* InGaZnO4 in a low-density amorphous state at 5.53 g/cm³, In atom (bonded to 6 O at 2.08 to 2.55 Å), defect-free, melt-quenched sample 8: r²SCAN (remark: such values missed their lab check, which had only other elements; a learned potential made the glass) ¹¹⁵In quadrupolar coupling constant C_Q -188 MHz, quadrupolar asymmetry 0.42
* amorphous In-Ga-Zn-O (In:Ga:Zn = 1:4:1), In atom (bonded to 6 O; 3.69 Å from the defect) at interstitial H (charge +1; as a hydroxyl; nearest metals Ga at 2.5 Å, Ga at 2.5 Å, Ga at 2.7 Å, Ga at 2.7 Å and Ga at 2.8 Å): LAK on r2SCAN geometries (remark: such values missed their lab check, which had only other elements; a learned potential made the glass) ¹¹⁵In quadrupolar coupling constant C_Q 241 MHz
* amorphous sp²-bonded BN, reaction B-N + NH3 → B-NH2 + H-N of one molecule with one B-N bond, at one 1.48 Å bond picked for a low transition state, with the attacked B bonded to 3 N, and the leaving N to 3 B at angles of 102° and 143° to the bond: rev-vdW-DF2 on r2SCAN+rVV10 geometries (remark: barely checked against measurements; the glass is a bond-switching model; probably about 0.2 eV too low, to judge by coupled cluster on molecules; the highest of 2 saddles) transition-state energy relative to the gas-phase molecule and pristine glass -1.25 eV, activation barrier ΔE‡ referenced to the molecule's most stable precursor state at the bond 0.14 eV
* aluminum nitride, N_i, charge -2, spin 1/2, about Cs symmetry, nucleus: Al with 4 N at 1.77 to 1.90 Å, 3.1 Å from the atom with the most spin: DD-PBE0 on HSE06 geometries (remark: this charge is never the stable one) N↑ − N↓ in the atom's Voronoi cell 0.007 electrons
* reaction of H3PO4 with Si(NH2)3–NHBH2 (model compound for SiBN) that cleaves the Si–N linkage in aqueous solution, associative attack at 1 molar etchant, with 3 more water molecules included explicitly: ωB97M-V/C-PCM//B3LYP-D4 (remark: this method missed its lab check; probably overstates the barrier, as another protonated group would leave first; ωB97M-V's Si-N barriers are far below those from measured etch rates) Gibbs free energy of activation ΔG‡ at 25 °C for the greatest climb from the reactants or any previously reached minimum 113.1 kJ/mol, log10 of the per-bond transition state theory rate in s⁻¹ at 25 °C in 1 M etchant -7.0
* Rh(CH2CHCH2)3 adsorbed on the Rh(111) surface precovered with 5.1 × 10^14 O atoms/cm², supercell area of 1.57 nm²: rev-vdW-DF2 (remark: this method missed its lab check on clean surfaces) adsorption energy E_ads (negative = bound) -1.30 eV
* solid Ti(C13H28N3)(C5H5)2 (C13H28N3 has SMILES CC(C)N=C([N-]C(C)C)N(C(C)C)C(C)C), molecular solid crystallizing in P21/c, primitive cell containing 4 formula units: PBE0-D4//rev-vdW-DF2 (remark: the same calculation in rev-vdW-DF2 missed its lab check on differences between like compounds) magnitude of the static lattice energy (vibrations neglected) 115.0 kJ/mol, estimated sublimation enthalpy ΔH_sub at 298 K (static ΔE_sub − 2RT) 110.0 kJ/mol, D4 dispersion contribution to the static sublimation energy 133.5 kJ/mol
* Cu (111), bare, reaction Hf(NMe2)4 → C8H23HfN4* + H* (by C-H scission; Hf(NMe2)4 = tetrakis(dimethylamido)hafnium) at a full inhibitor layer of benzotriazole (bound by benzotriazole → C6H4N3* + ½ H2; 4.7 per nm²), at a gas pressure of 10 Pa, in a 1.48 nm² simulation cell: transition-state theory on r2SCAN+rVV10 (remark: not checked against measurements; a surface atom is drawn up, over an unknown barrier; from a constrained structure, not a true saddle; with estimated vibrations) log10(ν / s⁻¹) of the reaction out of the adsorbed state at 250 °C 9.9, common logarithm of the forward reaction rate coefficient (per second, from the adsorbed state) at 250 °C -27.6
* tetragonal (P42/nmc) ZrO2 with Si on 6.25% of the cation sites, clamped to the polar phase's (001) plane at 0% biaxial strain, in its own lowest orientation, one quasi-random Zr30Si2O64 cell: LDA (remark: the same calculation in r2SCAN+rVV10 missed its lab check; the tetragonal cell is distorted, and is tetragonal only on average) E − E(monoclinic film) -28.3 meV per formula unit
* the aqueous cleavage of the Si-O bond of Si(OSiH3)(CH3)2-OSiH3 (a cluster model of a low-k organosilicate) by HF, 3 further explicit waters, etchant at 1 mol/L, associative path: PBE0-D3(BJ)/SMD//B3LYP-D4 (remark: this method missed its lab check) Gibbs free energy of the reactant complex relative to the separated reactants at 25 °C 26.8 kJ/mol, ΔG‡(TS1) relative to separated reactants (Si–F formation + 2 H transfers, 25 °C) 89.5 kJ/mol, free energy of the adduct intermediate relative to the isolated reactants at 25 °C 85.0 kJ/mol, ΔG‡ of TS2 (Si–O scission with 2 H transfers, 25 °C) measured from the separated reactants 90.3 kJ/mol, ΔG_PC relative to isolated reactants (T = 25 °C) 22.9 kJ/mol
* bare (0001)-oriented ruthenium surface, Cl atom (in Cl3Hf; bonded to Hf) of the adsorbed product of the step HfCl4 → HfCl3* + Cl*, at a coverage of 0.99/nm²: PBEsol ΔSCF on r2SCAN+rVV10 geometries (remark: its lab check passed, but had no case like this; the product may have lower forms) Cl 2p3/2 binding energy (referenced to the Fermi level, calibrated to one measured line) 198.70 eV
* CH2NCCH on Ni/Si-terminated NiSi(111): rev-vdW-DF2 (remark: this method missed its lab check on binding energies) harmonic free energy of adsorption at 10 Pa and 200 °C -2.20 eV, harmonic free energy of adsorption at 10 Pa and 300 °C -1.88 eV, harmonic free energy of adsorption at 10 Pa and 400 °C -1.57 eV
* RuAl (CsCl prototype), Σ3 (111)[1-10] symmetric tilt grain boundary, P on Al site, substitutional at the most compressed Al site, one solute per 0.62 nm²: r²SCAN (remark: not checked against measurements) solute binding energy relative to a substitutional site in bulk RuAl, negative if bound -0.14 eV
* CuAu-I ordered InGaAs2, H_i–H_i, ordered alloy, lowest-energy configuration for each charge state: HSE06 (remark: not checked against measurements) algebraically smallest eigenvalue of P_ij, the elastic dipole tensor, in the 0 charge state (positive if the crystal expands) 2.3 eV, second-largest principal component of the elastic dipole tensor for charge state 0 (positive if the defect expands the lattice) 2.3 eV, highest principal component of the elastic dipole tensor, P_max (charge state 0, positive for expansion of the host) 2.6 eV
* the gas-phase dissociation BH(AsH3) → B(AsH3) + H: B2GP-PLYP-D3(BJ)//ωB97X-D3(BJ) (remark: not checked against measurements; a ground state's spin is unsure; a species has a lower, rearranged form; the neutral has a lower form) bond dissociation energy at 0 K 3.58 eV
* amorphous In-Ga-Zn-O (In:Ga:Zn = 3:1:1), O atom (neighbours Ga at 1.89 Å (which has 4 O), Zn at 1.97 Å (3 O), Zn at 2.09 Å (5 O), In at 2.16 Å (5 O); 2.58 Å from the defect) at an O vacancy (charge +2; the missing O was bonded to 2 In and 2 Zn; nearest metals In at 2.2 Å, In at 2.3 Å, Zn at 2.4 Å, Zn at 2.8 Å and Zn at 3.0 Å), broadening of 1 eV, energy axis shifted so the ZnO peak matches experiment: LAK with a full core hole on r2SCAN geometries (remark: not checked against measurements; a learned potential made the glass) O K-edge XANES peak height (absolute cross section, peak 1 of 2) 1.24 Mb, X-ray absorption cross-section σ at the 2nd of 2 O K-edge peaks 0.80 Mb
* a-HfO2 slab with 6.7 surface OH per nm², reaction HfCl4 → HfCl3* + Cl* at a full inhibitor layer of trimethoxy(propyl)silane (bound by Si(nPr)(OMe)3 + H* → SiC5H13O2* + CH4O; 2.5 per nm²), less one molecule per cell,, surface cell area 1.19 nm²: r2SCAN+rVV10 (remark: not checked against measurements; one patch of a glass that a learned potential made) E(adsorbed products) − E(separated reactants) -1.26 eV
* gas-phase electron-impact dissociative ionization ZrFCl2 + e⁻ → Cl⁺ + ZrFCl + 2e⁻: r2SCAN-D4//ωB97X-D3(BJ) (remark: not checked against measurements) thermochemical threshold at 0 K 18.38 eV
* the gas-phase ligand exchange TaBr5 + SiH2Cl2 → TaHBr4 + SiHBrCl2: ωB97X-D3(BJ) ΔS_r(T = 298 K, P = 1 bar) 19.6 J/(mol K), reaction zero-point energy change ΔE_ZPE 0.1 kJ/mol
* bare wurtzite ZnO(10-10), etch step CHF3(g) → CHF2 (on 1 O) + F (on 2 Zn) (CHF3 breaking its C-F bond), 1.34 nm² cell: r2SCAN+rVV10 (remark: charges from the smooth valence density) Bader effective charge of the reacting Zn atom at the reaction's saddle point 1.31 e, Bader effective charge of the reacting O atom at the reaction's saddle point -1.13 e, Bader effective charge of the reacting C atom at the reaction's saddle point 1.60 e, Bader effective charge of the reacting F atom at the reaction's saddle point -0.71 e
* isolated neutral Y–Te atom pair, lowest state found, V(r)/(Z_1Z_2e²/4πε_0r): scalar-relativistic r2SCAN (remark: not checked against measurements) screening function χ at an internuclear separation of 1.4 Å 0.00264, screening function χ at an internuclear separation of 1.5 Å 0.00196, screening function χ at an internuclear separation of 1.6 Å 0.00142, screening function χ at an internuclear separation of 1.8 Å 0.000646, screening function χ at an internuclear separation of 2 Å 0.000150, screening function χ at an internuclear separation of 2.2 Å -0.000142
* hydrogen-covered Si(001) (2×1 reconstruction, lateral strain −3.0%), neutral Sb atom on Si's site, cell area 2.22 nm²: r2SCAN+rVV10 change in the cell's outward dipole (with Sb in the top atomic layer, without that site's H, from the slab with Sb in the ninth atomic layer) 0.04 e Å
* CH3CHO on Ru/Si-terminated RuSi(110) (CsCl prototype): optB88-vdW//rev-vdW-DF2 (remark: the same calculation in rev-vdW-DF2 missed its lab check on binding energies) harmonic free energy of adsorption at 10 Pa and 200 °C 0.51 eV, harmonic free energy of adsorption at 10 Pa and 300 °C 0.79 eV, harmonic free energy of adsorption at 10 Pa and 400 °C 1.06 eV
* diamond cubic Si (Fd-3m), Ni on Si's site, in its lowest form at each charge: DD-r2SCAN (remark: the spin is unsure) defect relaxation volume in charge state -1 at E_F = E_VBM -7.8 Å^3, trace of the relaxation volume tensor for q = -1, E_F at the CBM -5.0 Å^3, min. slope of formation energy vs. (001) biaxial tensile strain across orientational variants of the defect, q = -1, E_F = VBM -58 meV/%, upper bound over defect orientations of the formation energy change per unit tensile biaxial strain in the (001) plane, charge -1, Fermi level at VBM 120 meV/%, lowest slope of formation energy vs. tensile strain among defect orientations, uniaxial stress along [110], charge -1, Fermi level at the valence band maximum -69 meV/%, formation energy change per unit tensile strain under [110] uniaxial stress, highest value over orientations, q = -1, E_F at the valence band maximum 56 meV/%
* NH2/NH-terminated a-Si3N4 with 6.9 HCl/nm² adsorbed (rearranged structure), 1.16 nm² supercell: rev-vdW-DF2//r2SCAN+rVV10 (remark: a rebuilt layer, which a real surface needn't reach; one patch of a glass that a learned potential made) shift of the vacuum level from the unmodified surface, relative to the potential deep in the slab 0.72 eV
* gaseous ZnMe2(py), name: dimethyl(pyridine)zinc: ωB97X-D3(BJ) Zn partial atomic charge (Hirshfeld) 0.41 e, Hirshfeld charge per methyl ligand -0.29 e, Hirshfeld charge on the pyridine ligand 0.18 e
* the gas-phase dissociative electron attachment e⁻ + GaF(OH)2 → Ga(OH)2 + F⁻: PBE0-D3(BJ)//ωB97X-D3(BJ) (remark: not checked against measurements) thermochemical threshold at 0 K 1.95 eV
* GeH4 on fluorinated monoclinic ZrO2(-111) with 18.0 F/nm², molecular adsorption, coverage 0.75 nm⁻²: r2SCAN+rVV10 (remark: the surface is metastable, as it has a lower form) net Bader charge of the adsorbate 0.08 e, vacuum-level change caused by the adsorbate -0.36 eV
* Y-doped wurtzite Al0.75Sc0.25N with Y on 16.7% of cation sites, (0001)-oriented film at -3% biaxial strain, single Al28Sc12Y8N48 special quasirandom structure, lowest unconstrained polarization-switching path found for 48 formula units: HSE06 on r2SCAN+rVV10 geometries calculated E_g (at the transition state) 3.93 eV
* amorphous In-Ga-Zn oxide (In:Ga:Zn = 4:1:1), O atom (neighbours Ga at 1.81 Å (which has 4 O), Ga at 1.87 Å (4 O), Zn at 1.95 Å (4 O)), defect-free, quenched sample 2, 1 eV broadening, energy scale calibrated to ZnO's measured peak: r2SCAN with half a core hole (remark: not checked against measurements; a learned potential made the glass) O K-edge peak absorption cross section (single peak) 1.47 Mb
* gas-phase electron-impact dissociative ionization e + CH3Cl → CH2Cl⁺ + H + 2e: ωB97M-V//ωB97X-D3(BJ) thermochemical threshold at 0 K 12.86 eV
* hydrogen interstitial defect in amorphous In-Ga-Zn oxide of metal composition In:Ga:Zn = 3:2:1, 7-site average, 2 In around the site: HSE06 (remark: a learned potential made the glass; probably too shallow; leaves out levels buried in the valence band) filled Kohn-Sham defect level of H relative to the conduction band minimum (CBM) in the -1 charge state -1.94 eV